| Formula | Symmetry | Case | experiment | Theory | Formation energy per atom [eV atom⁻¹] |
|---|---|---|---|---|---|
| MoSe | C2/m | - | Mo6Se6 (phase not stated): formation enthalpy = -478.4 kJ/mol (298 K, fluorine combustion calorimetry) | r²SCAN | -0.52 |
| TiRu2P3 | P21/m | - | - | r²SCAN+rVV10 | -0.79 |
| SrGaS3 | P-1 | - | - | r²SCAN | -1.37 |
| FeScSe3 | P3m1 | - | - | r²SCAN+rVV10 | -1.09 |
| SrSc₂IrO₆ | P2₁/c | no spin | - | r²SCAN | -2.78 |
| W5Si2 | P4/mbm | - | - | r²SCAN | 0.00 |
| V₄ZnSi₃ | I4/mcm | - | - | r²SCAN | -0.46 |
| Sn₃MoO₆ | P2₁ | - | - | r²SCAN+rVV10 | -1.60 |
| CrAu₇Bi | P2/m | - | - | r²SCAN | -0.03 |
| W₂MoO₇ | P1̄ | - | - | r²SCAN+U+rVV10 | -2.11 |
| Nb₂V₄CrMnSiB₄ | P4/mcc | - | - | r²SCAN | -0.67 |
| CaAgSe₂ | Cm | - | - | r²SCAN | -1.19 |
| Sr₂LaCu₃O₆ | Pmma | - | - | HSE06 | -1.95 |
| YNb3O6 | P-62m | - | - | r²SCAN | -2.99 |
| Ba₂CaY₂C₃ | P2₁/m | - | - | r²SCAN | -0.24 |
| TiNb₂O₅ | P1̄ | - | - | r²SCAN+U | -2.91 |
| Mn4AlSi3 | Cmcm | - | - | r²SCAN | -0.28 |
| Be2AlGe2N5 | P21 | - | - | r²SCAN | -0.93 |
| Mg₂VSe₄F | Pm | - | - | r²SCAN+rVV10 | -1.49 |
| In₂SiS₅ | Cmc2₁ | - | - | r²SCAN+rVV10 | -0.71 |
| KCuHfS3 | Cmcm | - | - | r²SCAN | -1.48 |
| TiO₂ | C2/c | - | TiO2 (rutile, P42/mnm): formation enthalpy = -944 kJ/mol (298 K) | r²SCAN | -3.22 |
| Cr₂Si | Pmmn | - | - | r²SCAN+rVV10 | -0.16 |
| La₂PtO₅ | C2/c | - | - | r²SCAN | -2.56 |